Simulation summary

When a surface In atom (bonded to 5 O; 4.1 Å below the adsorbate-free surface's top heavy atom; one of 2 alike) beside the adsorbed product of the step O-H* + O-Mg(C5H5)* → (O)2Mg* + CpH (earlier: MgCp2 binds at O-H and loses Cp as CpH) on a-InGaZnO4 functionalized with OH at 6.9 groups/nm² (coverage = 0.86/nm2) is calculated with PBEsol ΔSCF on r2SCAN+rVV10 geometries (remark: its lab check passed, but had no case like this; one small patch, and a learned potential made the glass; the surface is metastable, as it has a lower form; the product may have lower forms), the In 3d5/2 chemical shift referenced to the substrate's own In 3d5/2 line is -0.01 eV.